{"formula": "orthorhombic ordered CdS₀.₈Se₀.₂", "sg": "Immm, orthorhombic", "xc": "GGA-PBE", "ρ_calc [g cm⁻³]": 5.963, "average nearest-neighbour interatomic distance [Å]": 2.743, "cell parameter a [Å]": 3.923, "unit cell dimension b [Å]": 5.559, "lattice parameter c [Å]": 19.64, "⟨d⟩ from the Cd site to its 6 NNs [Å]": 2.778}
{"formula": "rock-salt CsCl", "case": "at the lattice parameters of CsBr", "experimental value": "unstrained CsCl (Pm-3m): band gap 8.3 eV", "xc": "GGA-PBE", "calculated direct band gap [eV]": 4.477}